First-principles data

amorphous phase of In-Ga-Zn-O with 1:2:1 cation stoichiometry, H atom (no metal; nearest O at 2.44 and 2.65 Å; H at 0.748 Å) at an O vacancy holding two H (charge +1; as H2; the missing O was bonded to 1 In, 1 Ga and 1 Zn; nearest metals Ga at 2.0 Å, Zn at 2.0 Å, In at 2.9 Å, Ga at 3.1 Å and Ga at 3.2 Å) by HSE06 on r²SCAN geometries (remark: not checked against measurements; a learned potential made the glass; this form is never the stable one in HSE06) -> A_iso(¹H) 39 MHz, ¹H hyperfine interaction along the principal axis of weakest coupling 36.3 MHz, principal hyperfine parameter Aii of ¹H (second largest in magnitude) 37.9 MHz, principal hyperfine parameter Aii of ¹H (largest in magnitude) 42.8 MHz